First-principles data

crystal & space group & case & theory & remark & result \\
\hline
amorphous InGaZnO$_4$ generated with a cooling rate of 270 K/ps & - & O atom (bonded to 2 In and 2 Zn; 3.40 Å from the defect) at an O vacancy (charge 0; the missing O was bonded to 2 In and 1 Zn; nearest metals Zn at 1.7 Å, In at 1.8 Å, In at 2.3 Å, Ga at 3.2 Å and Ga at 3.2 Å) & r2SCAN meta-GGA & such values missed their lab check; a learned potential made the glass & ¹⁷O NMR quadrupolar coupling parameter C_Q 2.71 MHz; asymmetry parameter of the nuclear quadrupole interaction 0.78 \\
HfSiO4 & I41/amd & vacancy of O, charge -1, spin 1/2, about Cs symmetry, nucleus: Si with 3 O at 1.69 Å, 2.91 Å from the atom with the most spin & PBEsol on HSE06 geometries & this charge is never the stable one & net unpaired spin inside the atomic Voronoi polyhedron 0.102 electrons \\
Mo & Im-3m & free-standing 0.67 nm thick (110) film, 3 atomic layers, with 7.1 N atoms/nm² adsorbed in an ordered layer on the top face, 300 K, current along [1-1-1] & RPBE on rescaled r²SCAN geometries & not checked against measurements & ballistic conductance per unit width at E − E$_F$ = -0.2 eV 9.06 G₀/nm; ballistic conductance per unit width at E − E$_F$ = -0.1 eV 8.45 G₀/nm; ballistic conductance per unit width at E − E$_F$ = +0.1 eV 8.63 G₀/nm; ballistic conductance per unit width at E − E$_F$ = +0.2 eV 8.99 G₀/nm \\
bond scission in a free Ir(CO)$_4$ molecule to form Ir(CO)$_3$ and CO & - & - & PBE0-D3(BJ)//ωB97X-D3(BJ) & not checked against measurements & dissociation energy at 0 K 1.57 eV \\
hydroxylated monoclinic HfO$_2$(001) with 7.6×10¹⁴ cm⁻² bridging OH groups & - & reaction O-H* + TaCl5 → O-TaCl4* + HCl (first ligand exchange), slab model with a 1.06 nm² lateral cell & HSE06-D3(BJ)//r²SCAN+rVV10 & not checked against measurements; other bonds change too & reaction energy with both reactants and products at infinite separation -2.08 eV; E$_{rxn}$ with the gaseous product still adsorbed, relative to the separated reactants -2.62 eV; energy cost of desorbing the gaseous product from the surface 0.54 eV \\
2H-WS2 & P63/mmc & Cl on S's site next to interstitial H, 2H polytype, at the measured lattice, charge 0, atom: Cl with 2 W at 2.54 Å and 6 S at 2.81 to 3.24 Å, part of the defect & r²SCAN ΔSCF & such values missed their lab check, which had only other elements & Cl 2p core-level shift with respect to Cl_S in the +1 charge state -2.17 eV; Cl 2p initial-state CLS vs. Cl_S (q = +1) -2.09 eV; final-state component of the Cl 2p CLS (vs. Cl_S with q = +1) -0.08 eV \\
zincblende indium(III) phosphide & F-43m, cubic & gold-on-indium substitution & HSE06 hybrid DFT & a further charge may be stable & most positive stable charge state 0.00 e; lowest thermodynamically stable charge state -2 e \\
amorphous Al$_2$O$_3$ with 7.2 OH per 100 Å² of surface & - & reaction PCl3 → PCl2(HO)* + Cl* (in which its P-Cl bond parts, with what it took from the surface in brackets), 1.11 nm² of surface per supercell & HSE06-D3(BJ)//r²SCAN+rVV10 & not checked against measurements; a product has no bond to the surface, and might desorb; one patch of a glass that a learned potential made; the slab has a lower form & energy of the adsorbed products relative to the separated reactants, with surface annealing -1.42 eV \\
Pd$_5$In$_3$ & Pbam, orthorhombic & DFT-r2SCAN optimised structure, c$_0$ < a$_0$ < b$_0$ & HSE06 + Boltzmann transport with a constant mean free path & the same calculation in r2SCAN missed its lab check; the mean Hall coefficient's sign depends on the scattering that is assumed & ordinary Hall coefficient R$_0$ at 295 K in a weak field parallel to a (negative for electron-like carriers) -1.70 ×10⁻¹⁰ m³/C; ordinary Hall effect (OHE) coefficient in a weak b-axis magnetic field at 295 K (negative for electrons) -3.79 ×10⁻¹⁰ m³/C; ordinary Hall resistivity per unit field ρ$_H$/B at 295 K for weak B along c (negative for electron-like conduction) -0.321 ×10⁻¹⁰ m³/C; ordinary R$_H$ at 295 K (low-field limit, directional average, negative if electron-like) -1.94 ×10⁻¹⁰ m³/C \\
zinc-blende SiGe & F-43m & vacancy of Si next to interstitial H, an ordered alloy, charge -2, spin 1/2, about Cs symmetry, nucleus: Si with 4 Ge at 2.40 Å, 6.19 Å from the atom with the most spin, mean of 2 alike & DD-PBE0 on HSE06 geometries & - & net unpaired spin inside the atomic Voronoi polyhedron 0.009 electrons \\
solid In(C9H19N)(C3HF6O)3 (C9H19N has SMILES CC1(C)CCCC(C)(C)N1, C3HF6O has SMILES [O-]C(C(F)(F)F)C(F)(F)F) & - & molecular crystal, space group P21/c, Z = 4 in the primitive cell & r²SCAN-D4//rev-vdW-DF2 & the same calculation in rev-vdW-DF2 missed its lab check on differences between like compounds & static sublimation energy without vibrational contributions 131.0 kJ/mol; molar enthalpy of sublimation at T = 298 K 126.0 kJ/mol; ΔE$_{disp}$ (D4 part of the static sublimation energy) 75.2 kJ/mol \\
dissociation of adsorbed Cp into adsorbed cyclo[CCHCHCHCH] and an adsorbed H atom on the Si-terminated TaSi$_2$(10-12) surface & - & - & optB88-vdW//rev-vdW-DF2 & not checked against measurements & reaction energy with each species adsorbed separately -0.26 eV \\